Computed values

compound, symmetry, case, method, longest center-to-vertex distance in the Cu coordination polyhedron [angstrom], lattice strain Δd/d0 of the (010) planes [%]
Co5Cu3, Fmm2, -1.5% biaxial strain in the (010) plane, DFT-PBEsol, 2.520, 0.951